Computed values

Task: estimate the PW6B95-D3(BJ)//ωB97X-D3(BJ) result for the Ti(OH)<sub>2</sub>F<sub>2</sub>···H<sub>2</sub>O precursor complex on the gas-phase protolysis pathway to Ti(OH)<sub>3</sub>F + HF (singlet) (remark: not checked against measurements).
Answer: enthalpy at 298 K relative to the separated reactants -37.3 kJ/mol

Q: What does r²SCAN on HSE06 geometries give for Hf on Al's site next to interstitial O in α-Al2O3 (R-3c) (charge +2, spin 1/2, about C1 symmetry, nucleus: Al with 6 O at 1.75 to 1.93 Å, 1.78 Å from the atom with the most spin) (remark: the isotropic part lacks core polarization)?
A: The isotropic ²⁷Al hyperfine coupling a is -21.0 MHz and the axial ²⁷Al hyperfine coupling b (A∥ = a + 2b) is 0.72 MHz.

Task: estimate the r2SCAN result for the face-centred cubic Cu(111) contact with a 4-atomic-layer rocksalt-structure ZrN(001) interlayer (listed from the bottom up, matched at 15:8:15 surface cells, strained by up to 1.7%, close-packed rows parallel, the two leads aligned) (remark: this method missed its lab check; an idealized interface).
Answer: work of adhesion (between the lower Cu and the ZrN) 1.67 J/m²

Task: estimate the RPBE//rev-vdW-DF2 result for splitting of Ni(CO)<sub>4</sub>* into Ni(CO)<sub>3</sub>* + CO* on the mixed aluminum/nickel-terminated NiAl(110) surface (remark: this method puts whole depositions too far uphill).
Answer: reaction energy (each species adsorbed separately) -0.50 eV

Task: estimate the r2SCAN result for an As substitutional on O in monoclinic zirconium dioxide (on the O site with 3 Zr neighbours at a mean 2.09 Å, net spin 0 μB at charge +3 and 1 μB at charge +2, in a metastable form at charge +3) (remark: it has rearranged away from the named sites; one charge is never the lowest (negative U); the host also self-traps holes; such energies were too low in their lab check).
Answer: vertical emission energy if radiative (hole capture at charge +2) 0.65 eV and vertical photoionization energy (hole release from charge +3) 3.40 eV

Task: estimate the r2SCAN result for Zn on Ga's site in zinc-blende GaSb (F-43m) (in its lowest form at each charge) (remark: not checked against measurements).
Answer: isotropic principal value of the elastic dipole (positive if it expands the crystal) (charge -1, Fermi level at the valence band top) -1.1 eV

Q: What does harmonic transition-state theory on rev-vdW-DF2 give for Cl loss from Si<sub>2</sub>Cl<sub>6</sub>* to give SiCl<sub>2</sub>SiCl<sub>3</sub>* and Cl* on the Si-terminated (10-12) facet of NbSi<sub>2</sub> already carrying 13.7 Si adatoms per nm² (1.53 nm² cell) (remark: this method missed its lab check on clean surfaces' barriers; the layer has a lower arrangement that the search missed; may be too fast, as any rise to the separated fragments isn't counted)?
A: The log10 of the forward rate constant in s⁻¹ (200 °C) is 9.7, the log10 of the forward rate constant in s⁻¹ (300 °C) is 10.1, the log10 of the forward rate constant in s⁻¹ (400 °C) is 10.4 and the log10 of the reaction probability per collision from the gas (300 °C) is -1.9.

Task: estimate the ωB97M-V/C-PCM//B3LYP-D4 result for the aqueous cleavage of the Si-Si bond of SiH(SiH3)(OH)-SiH3 (a cluster model of silicon) by HF2⁻ with NH4⁺ (3 further explicit waters, etchant at 1 mol/L, its parts already together, an alternative to the lowest path found, associative path) (remark: this method missed its lab check).
Answer: Gibbs energy barrier at 25 °C (largest rise from the reactants or any minimum reached first) 79.0 kJ/mol